First-principles data

Formula  Space group  Method  Result
Cr₂O₄F  C2/c  r²SCAN  net moment 0.00 μB/atom
Li2NiGa3  P-3m1  r²SCAN  bulk modulus 75 GPa